Task: estimate the HSE06 result for monoclinic In2AsPS2 (Pm, no. 6) (remark: doubtful: it includes the strain energy of another functional's geometry).
Answer: ΔE_mix vs. P21/m InAsS and P21/m InPS 0.889 meV atom⁻¹

Q: What does PET-OMat-S (machine-learned potential) give for Al-site Pb (Pb_Al) (6-fold site) in monoclinic AlGaMgO4 (Cm, no. 8) (1-in-8 replacement)?
A: The substitutional energy is 6.91 eV.

Task: estimate the vdW-DF3-opt1 result for Mn substituting for Ir (site 2 of 2) in Ru3Ir2 (P-6m2) (25% Mn).
Answer: D(E) averaged from about 0.4 eV below to about 0.4 eV above EF 0.923 states/eV per atom

Task: estimate the MACE-MPA-0 (machine-learned potential) result for the (10-10) surface plane of trigonal Cu4AgNi (P-3m1, no. 164) (9.0 Å thick film).
Answer: surface energy γ 1.18 J m-2

Q: What does r²SCAN+SOC give for a neutral native Y interstitial (Y_i) in orthorhombic Y4Sb3S (Cmmm, no. 65) (simulation box of 32 atoms)?
A: The D(E) averaged from about 0.4 eV below to about 0.4 eV above EF is 0.354 states/eV per atom.

Task: estimate the MS0 result for the (100) surface plane of orthorhombic PtIr5 (Cmmm, no. 65) (7.7 Å thick film).
Answer: work function 5.73 eV

Q: What does BEEF-vdW give for Ta3WIr4 (Pmmm)?
A: The D(E) averaged from about 0.4 eV below to about 0.4 eV above EF is 0.647 states/eV per atom.

Q: What does PBEsol give for tetragonal Ni2SmB2C (I4/mmm, no. 139)?
A: The net magnetization is 0.93 μB per atom.

Task: estimate the HSE06 result for a neutral native In interstitial (In_i) in cubic InNaFr2Br6 (Fm-3m, no. 225) (30-atom cell, μi = μi(pure element)) (remark: doubtful: it includes the strain energy of another functional's geometry).
Answer: formation enthalpy 2.49 eV

Q: What does optB88-vdW give for a neutral O vacancy (site 2 of 4) in Sr3NbTi2O9 (Cmmm) (30-atom cell)?
A: The D(E) averaged from about 0.4 eV below to about 0.4 eV above EF is 0.302 states/eV per atom.

Q: What does HSE06 give for a 2D sheet of orthorhombic Pb2SBr2 (Cmcm, no. 63) (2-layer)?
A: The calculated lowest direct bandgap is 2.771 eV.

Task: estimate the r²SCAN+SOC result for In-site Ga (Ga_In) in tetragonal InLa4Te3 (I4/mmm, no. 139) (1-in-4 replacement).
Answer: D(E) averaged from about 0.4 eV below to about 0.4 eV above EF 0.453 states/eV per atom